Simulation summary

We ran HSE06 on cubic Ba<sub>4</sub>GdCu<sub>3</sub>O<sub>9</sub> (space group Pm-3n) and found that its calculated band gap is 0.00 eV.

We ran AFQMC on cohesion (with the RPA's size correction) on trigonal GaSiO<sub>3</sub> (space group P-31m) and found that its cohesive energy by AFQMC is 5.691 eV per atom and its share of the cohesive energy that comes from correlation is 34 %.

We ran r²SCAN on Heusler Co2NbAl (space group Fm-3m) and found that its shear modulus is 111 GPa and its Young's modulus is 281 GPa.

In experiments on NaCl (NaCl structure, Fm-3m), the cohesive energy is 3.31 eV per atom. We ran diffusion Monte Carlo on cohesion (with LDA's fixed nodes) on hexagonal NaCl (space group P6<sub>3</sub>/mmc) and found that its cohesive energy by diffusion Monte Carlo is 3.30 eV per atom.